Calculated properties

| crystal | symmetry | system | functional | remark | result |
|---|---|---|---|---|---|
| Cr₂InTaO₆ | R3 | - | HSE06 | - | ΔE_f -2.1 eV atom⁻¹ |
| Sr2CrTaO6 | P4/mbm | - | r²SCAN | not the ground state; doubtful | electron effective mass m* 0.50 m_e |
| C₁₂F₈AuN₅O₃ | C2 | - | CAM-B3LYP | - | calculated band gap E_g 6.2 eV |
| CoNi₂Al₃ | P3̄m1 | - | vdW-DF-cx+SOC | - | mean density of states in a window of roughly ±0.2 eV centred on E_F 0.645 states/eV per atom |
| C₆H₄Br₂O₂Te | Pc | - | HSE06+D3 | - | average Te-site bond length (2 nearest neighbors) 2.056 Å |
| L12 VPd₃ | - | - | r2SCAN-L | - | ΔE_f -0.2 eV atom⁻¹ |
| CSe2 | P42/mnm | at 0.5 GPa | rVV10 | - | arithmetic mean of the Voigt and Reuss shear moduli 2.41 GPa; isotropic Young's modulus in the Voigt–Reuss–Hill (VRH) scheme 6.73 GPa; C11 11.33 GPa; C12 10.65 GPa; C13 10.49 GPa |
| Mn₄FePtNi₄ | P4mm | +1.6% biaxial strain in the (001) plane | OFR2 | - | mean density of states in a window of roughly ±0.2 eV centred on E_F 0.749 states/eV per atom; electron spin polarization in an energy window around E_F -28.16 %; largest local magnetic moment (spin contribution) 3.585 μ_B |